{"compound": "amorphous In-Ga-Zn oxide (In:Ga:Zn = 3:2:1)", "system": "O atom (bonded to 4 In; 3.43 Å from the defect) at an O vacancy (charge 0; the missing O was bonded to 1 In, 1 Ga and 1 Zn; nearest metals In at 1.8 Å, Ga at 2.5 Å, Zn at 2.6 Å, Zn at 2.7 Å and In at 3.3 Å)", "method": "DFT (r2SCAN)", "remark": "such values missed their lab check; a learned potential made the glass; it may ionize in a larger cell", "¹⁷O NMR quadrupolar coupling parameter C_Q [MHz]": -1.62, "electric field gradient asymmetry parameter": 0.52}
{"compound": "amorphous InGaO_x (In/Ga = 1/2)", "system": "O atom (bonded to 2 In and 2 Ga at 1.85 to 2.40 Å), non-defective cell, melt-quench realization 8", "method": "r²SCAN with semicore states", "remark": "such values missed their lab check; a learned potential made the glass; the sign means little, as η is near 1", "¹⁷O NMR quadrupolar coupling parameter C_Q [MHz]": -4.18}
{"compound": "amorphous GaZnO_x (Ga/Zn = 1/2)", "system": "O atom (bonded to 1 Ga and 2 Zn at 1.83 to 2.01 Å), non-defective cell, melt-quench realization 6", "method": "r²SCAN with semicore states", "remark": "such values missed their lab check; a learned potential made the glass", "¹⁷O NMR quadrupolar coupling parameter C_Q [MHz]": 3.95}
{"compound": "underdense amorphous InGaZnO4 of density 5.24 g/cm³", "system": "O atom (bonded to 2 In and 2 Zn; 2.87 Å from the defect) at an O vacancy holding one H (charge -1; as H on metal; the missing O was bonded to 2 In and 1 Zn; nearest metals In at 1.5 Å, In at 1.8 Å, Zn at 2.1 Å, Ga at 3.3 Å and Zn at 3.5 Å)", "method": "DFT (r2SCAN)", "remark": "such values missed their lab check; a learned potential made the glass; it may ionize in a larger cell; metals trap two of the electrons, and in HSE06 such forms are almost never as stable as charge +1", "¹⁷O NMR quadrupolar coupling parameter C_Q [MHz]": -1.27, "electric field gradient asymmetry parameter": 0.66}
{"compound": "amorphous InGaO_x (In/Ga = 1/5)", "system": "O atom (bonded to 1 In and 2 Ga; 2.80 Å from the defect) at an O vacancy with two H 4.0 and 5.8 Å away (charge +2; as one H on metal and a hydroxyl; the missing O was bonded to 3 Ga; the metals nearest to the vacant site are Ga at 2.1 Å, Ga at 2.2 Å, Ga at 2.6 Å, Ga at 2.8 Å and Ga at 3.0 Å)", "method": "DFT (r2SCAN)", "remark": "such values missed their lab check; a learned potential made the glass; includes a lasting rearrangement of the glass", "¹⁷O NMR quadrupolar coupling parameter C_Q [MHz]": 6.01, "electric field gradient asymmetry parameter": 0.34}
{"compound": "amorphous InGaO_x (In/Ga = 3/1)", "system": "O atom (bonded to 4 In; 2.99 Å from the defect) at interstitial H (charge +1; as a hydroxyl; nearest metals In at 2.4 Å, In at 2.6 Å, Ga at 2.8 Å, In at 2.8 Å and In at 3.0 Å)", "method": "HSE06 on r²SCAN geometries", "remark": "such values missed their lab check; a learned potential made the glass; includes a lasting rearrangement of the glass", "¹⁷O NMR quadrupolar coupling parameter C_Q [MHz]": 2.02}
{"compound": "non-crystalline In–Ga–Zn oxide with [In]:[Ga]:[Zn] = 1:2:1", "system": "O atom (bonded to 1 In and 2 Ga; 2.75 Å from the defect) at an O vacancy holding two H (charge 0; as two H on metals; the missing O was bonded to 2 Ga and 1 Zn; nearest metals Ga at 1.7 Å, Zn at 2.6 Å, Ga at 2.6 Å, Ga at 3.1 Å and Ga at 3.1 Å)", "method": "DFT (r2SCAN)", "remark": "such values missed their lab check; a learned potential made the glass; includes a lasting rearrangement of the glass", "¹⁷O NMR quadrupolar coupling parameter C_Q [MHz]": 5.74, "electric field gradient asymmetry parameter": 0.45}
{"compound": "non-crystalline In–Ga–Zn oxide with [In]:[Ga]:[Zn] = 1:3:2", "system": "O atom (bonded to 1 In and 2 Zn; 3.25 Å from the defect) at interstitial H (charge -1; as H on metal; nearest metals Ga at 1.8 Å, In at 2.1 Å, Ga at 2.5 Å, Zn at 2.6 Å and Ga at 2.6 Å)", "method": "DFT (r2SCAN)", "remark": "such values missed their lab check; a learned potential made the glass; usually not the lowest form at this charge", "¹⁷O NMR quadrupolar coupling parameter C_Q [MHz]": 4.67, "electric field gradient asymmetry parameter": 0.12}
{"compound": "amorphous InZnO_x (In/Zn = 2/1)", "system": "O atom (bonded to 3 In; 3.30 Å from the defect) at interstitial H (charge +1; as a hydroxyl; nearest metals In at 2.6 Å, In at 2.6 Å, In at 2.9 Å, In at 3.4 Å and In at 3.5 Å)", "method": "LAK on r²SCAN geometries", "remark": "such values missed their lab check; a learned potential made the glass", "¹⁷O NMR quadrupolar coupling parameter C_Q [MHz]": 3.89}
{"compound": "non-crystalline In–Ga–Zn oxide with [In]:[Ga]:[Zn] = 2:1:3", "system": "O atom (of a hydroxyl; neighbours In at 2.12 Å (which has 4 O), In at 2.32 Å (5 O), In at 2.60 Å (6 O); H at 0.973 Å; 0.97 Å from the defect) at interstitial H (charge +1; as a hydroxyl; nearest metals In at 2.5 Å, In at 2.7 Å, In at 2.8 Å, Zn at 2.9 Å and Zn at 3.1 Å)", "method": "LAK on r²SCAN geometries", "remark": "such values missed their lab check; a learned potential made the glass", "¹⁷O NMR quadrupolar coupling parameter C_Q [MHz]": -6.10, "electric field gradient asymmetry parameter": 0.67}
{"compound": "amorphous GaZnO_x (Ga/Zn = 2/1)", "system": "O atom (bonded to 3 Ga at 1.87 to 1.92 Å) (the lower in coupling of 2 such), non-defective cell, melt-quench realization 7", "method": "r²SCAN with semicore states", "remark": "such values missed their lab check; a learned potential made the glass", "¹⁷O NMR quadrupolar coupling parameter C_Q [MHz]": 5.51}
{"compound": "amorphous In-Ga oxide (In:Ga = 2:1)", "system": "O atom (of a hydroxyl; neighbours Ga at 1.95 Å (which has 4 O), In at 2.33 Å (6 O), In at 2.34 Å (6 O); H at 0.978 Å; 0.98 Å from the defect) at an O vacancy holding two H (charge +2; as one H on metal and a hydroxyl; the missing O was bonded to 4 In; nearest metals In at 2.1 Å, In at 2.2 Å, In at 2.5 Å, In at 2.6 Å and Ga at 3.6 Å)", "method": "HSE06 on r²SCAN geometries", "remark": "such values missed their lab check; a learned potential made the glass", "¹⁷O NMR quadrupolar coupling parameter C_Q [MHz]": -5.22, "electric field gradient asymmetry parameter": 0.62}
{"compound": "non-crystalline In–Ga–Zn oxide with [In]:[Ga]:[Zn] = 10:1:1", "system": "O atom (bonded to 3 In and 1 Zn at 2.17 to 2.44 Å), non-defective cell, melt-quench realization 6", "method": "LAK on r²SCAN geometries", "remark": "such values missed their lab check; a learned potential made the glass; the sign means little, as η is near 1", "¹⁷O NMR quadrupolar coupling parameter C_Q [MHz]": -1.56}
{"compound": "amorphous InGaO_x (In/Ga = 1/1)", "system": "O atom (bonded to 1 In and 2 Ga; 3.35 Å from the defect) at an O vacancy (charge +2; the missing O was bonded to 3 Ga; nearest metals Ga at 2.0 Å, Ga at 2.2 Å, Ga at 2.3 Å, Ga at 3.2 Å and In at 3.5 Å)", "method": "DFT (r2SCAN)", "remark": "such values missed their lab check; a learned potential made the glass", "¹⁷O NMR quadrupolar coupling parameter C_Q [MHz]": 5.50, "electric field gradient asymmetry parameter": 0.58}
{"compound": "amorphous Ga-Zn oxide (Ga:Zn = 1:1)", "system": "O atom (bonded to 2 Ga and 2 Zn; 2.71 Å from the defect) at an O vacancy holding one H (charge -1; as H on metal; the missing O was bonded to 2 Ga and 1 Zn; nearest metals Zn at 1.7 Å, Ga at 1.7 Å, Ga at 2.1 Å, Zn at 3.4 Å and Ga at 3.5 Å)", "method": "DFT (r2SCAN)", "remark": "such values missed their lab check; a learned potential made the glass; metals trap two of the electrons", "¹⁷O NMR quadrupolar coupling parameter C_Q [MHz]": -2.48, "electric field gradient asymmetry parameter": 0.54}
{"compound": "amorphous Ga-Zn oxide (Ga:Zn = 5:1)", "system": "O atom (bonded to 1 Ga and 2 Zn; to 2 Ga and 2 Zn without the defect; 3.21 Å from the defect) at interstitial H (charge +1; as a hydroxyl; nearest metals Ga at 2.3 Å, Ga at 2.5 Å, Zn at 2.6 Å, Ga at 2.6 Å and Zn at 3.1 Å)", "method": "HSE06 on r²SCAN geometries", "remark": "such values missed their lab check; a learned potential made the glass", "¹⁷O NMR quadrupolar coupling parameter C_Q [MHz]": 5.05}
{"compound": "non-crystalline In–Ga–Zn oxide with [In]:[Ga]:[Zn] = 2:1:2", "system": "O atom (bonded to 2 In and 1 Ga at 1.88 to 2.20 Å), non-defective cell, melt-quench realization 6", "method": "r²SCAN with semicore states", "remark": "such values missed their lab check; a learned potential made the glass", "¹⁷O NMR quadrupolar coupling parameter C_Q [MHz]": 4.10}
{"compound": "non-crystalline In–Ga–Zn oxide with [In]:[Ga]:[Zn] = 4:1:1", "system": "O atom (bonded to 1 In, 1 Ga and 1 Zn at 1.82 to 2.23 Å), non-defective cell, melt-quench realization 7", "method": "LAK on r²SCAN geometries", "remark": "such values missed their lab check; a learned potential made the glass", "¹⁷O NMR quadrupolar coupling parameter C_Q [MHz]": 5.52}
{"compound": "amorphous In-Ga-Zn oxide (In:Ga:Zn = 2:1:1)", "system": "O atom (bonded to 2 Ga and 1 Zn at 1.83 to 2.05 Å), defect-free, quenched sample 8", "method": "LAK on r²SCAN geometries", "remark": "such values missed their lab check; a learned potential made the glass", "¹⁷O NMR quadrupolar coupling parameter C_Q [MHz]": -4.85}
{"compound": "amorphous InZnO_x (In/Zn = 5/1)", "system": "O atom (bonded to 3 In; 2.54 Å from the defect) at an O vacancy holding two H (charge +2; as one H on metal and a hydroxyl; the missing O was bonded to 3 In; nearest metals In at 1.9 Å, In at 2.2 Å, In at 2.7 Å, In at 3.1 Å and In at 3.3 Å)", "method": "LAK on r²SCAN geometries", "remark": "such values missed their lab check; a learned potential made the glass", "¹⁷O NMR quadrupolar coupling parameter C_Q [MHz]": 2.75}
{"compound": "Ga2O3 in the amorphous state", "system": "O atom (bonded to 3 Ga; 2.84 Å from the defect) at an O vacancy holding one H (charge +1; as H on metal; the missing O was bonded to 3 Ga; nearest metals Ga at 1.9 Å, Ga at 2.2 Å, Ga at 2.2 Å, Ga at 3.2 Å and Ga at 3.4 Å)", "method": "HSE06 on r²SCAN geometries", "remark": "such values missed their lab check; a learned potential made the glass; the sign means little, as η is near 1", "¹⁷O NMR quadrupolar coupling parameter C_Q [MHz]": 4.87}
{"compound": "non-crystalline In–Ga–Zn oxide with [In]:[Ga]:[Zn] = 1:4:1", "system": "O atom (bonded to 1 In and 2 Ga; 2.76 Å from the defect) at an O vacancy (charge 0; the missing O was bonded to 1 In and 2 Ga; nearest metals Ga at 1.3 Å, In at 1.9 Å, Ga at 2.0 Å, Zn at 3.3 Å and Ga at 3.4 Å)", "method": "HSE06 on r²SCAN geometries", "remark": "such values missed their lab check; a learned potential made the glass", "¹⁷O NMR quadrupolar coupling parameter C_Q [MHz]": 5.43}
{"compound": "amorphous InZnO_x (In/Zn = 1/2)", "system": "O atom (bonded to 2 In and 2 Zn at 2.04 to 2.13 Å), non-defective cell, melt-quench realization 5", "method": "LAK on r²SCAN geometries", "remark": "such values missed their lab check; a learned potential made the glass", "¹⁷O NMR quadrupolar coupling parameter C_Q [MHz]": -1.56}
{"compound": "amorphous In-Zn oxide (In:Zn = 1:1)", "system": "O atom (bonded to 2 In and 1 Zn; to 3 In and 1 Zn without the defect; 3.64 Å from the defect) at interstitial H (charge -1; as H on metal; nearest metals Zn at 1.6 Å, In at 2.0 Å, Zn at 2.4 Å, Zn at 2.7 Å and Zn at 3.1 Å)", "method": "LAK on r²SCAN geometries", "remark": "such values missed their lab check; a learned potential made the glass; usually not the lowest form at this charge; includes a lasting rearrangement of the glass", "¹⁷O NMR quadrupolar coupling parameter C_Q [MHz]": -2.51}